First-principles data

In experiments on Nb (Im-3m), the shear modulus is 38 GPa (annealed), the Young's modulus is 104.9 GPa (bcc), the C11 is 246.5 GPa (bcc, single crystal, 300 K, adiabatic) and the C12 is 135 GPa (single crystal, 300 K). Calculations on body-centered cubic niobium metal with PW91 yield a density of states within about 0.2 eV of the Fermi level of 1.549 states/eV per atom, a mean Fermi velocity of 5.502 10⁵ m/s, a shear modulus (Hill average) of 22.11 GPa, a Young's modulus (Hill average) of 63.66 GPa, an elastic constant C11 of 248.5 GPa and an elastic constant C12 of 139.0 GPa.
With optB88-vdW, we obtain for TiNbAl2 (Fm-3m) (on the lattice of TiNbRu2) a density of states within about 0.2 eV of the Fermi level of 0.918 states/eV per atom and a mean Fermi velocity of 3.531 10⁵ m/s.
Calculations on GeSb$_2$Se$_4$ (R$\bar{3}$m, no. 166) (+2.25% [11$\bar{2}$0]/[0001] shear strain) with DFT-LDA (remark: doubtful) yield a density of states within about 0.2 eV of the Fermi level of 0.301 states/eV per atom.
With rev-vdW-DF2, we obtain for AuCu3-type lanthanum tristannide (remark: doubtful) a density of states within about 0.2 eV of the Fermi level of 0.556 states/eV per atom and a mean Fermi velocity of 6.073 10⁵ m/s.
Calculations on TaVN$_2$ (P$\bar{3}$m1, no. 164) with GGA-PBE yield a density of states within about 0.2 eV of the Fermi level of 0.437 states/eV per atom and a mean Fermi velocity of 2.810 10⁵ m/s.
With TPSS, we obtain for Fe2CoPt (Cmmm) (on the lattice of Fe2CoNi) a density of states within about 0.2 eV of the Fermi level of 1.010 states/eV per atom, a mean Fermi velocity of 2.954 10⁵ m/s, a spin polarisation near the Fermi level of -9.12 % and a largest spin moment on one atom of 2.367 μB.
Calculations on cubic vanadium(II) oxide (with the lattice vectors of VN) with DFT-LDA yield a density of states within about 0.2 eV of the Fermi level of 1.039 states/eV per atom, a mean Fermi velocity of 4.895 10⁵ m/s and a largest spin moment on one atom of 0.000 μB.
Calculations on ReMoS2Te2 (P3m1) (+1% biaxial strain in the (0001) plane) with r²SCAN yield a density of states within about 0.2 eV of the Fermi level of 0.435 states/eV per atom.
Calculations on TiVCSn (P3m1, no. 156) with GGA-PBE yield a density of states within about 0.2 eV of the Fermi level of 0.882 states/eV per atom and a mean Fermi velocity of 1.858 10⁵ m/s.
With vdW-DF-C09, we obtain for PbSi$_2$CGe$_2$ (P3m1, no. 156) (under biaxial strain of +0.8% in the (0001) plane) a density of states within about 0.2 eV of the Fermi level of 0.250 states/eV per atom.
With LDA (VWN), we obtain for A15 trichromium silicide a density of states within about 0.2 eV of the Fermi level of 0.691 states/eV per atom.
Calculations on AuIn (Imma, no. 74) with DFT-LDA yield a density of states within about 0.2 eV of the Fermi level of 0.283 states/eV per atom and a mean Fermi velocity of 10.22 10⁵ m/s.